First-principles data

PbZnI4 [P3m1]; PBE+D3(BJ); volume 36.0 Å³ per atom